Calculated properties

SnPt2S2Se4 (No. 156) (-1.2% uniaxial deformation along [1-100]) was studied in r²SCAN+D3(BJ), where its cell length a equals 3.670 angstrom, its unit-cell edge length c equals 16.68 angstrom, its calculated density equals 7.530 g/cm³, its mean distance to the closest neighbouring atom equals 2.515 angstrom, its minimum distance from Sn to its nearest neighbors equals 2.574 angstrom and its longest Sn bond length in the first coordination shell equals 2.674 angstrom.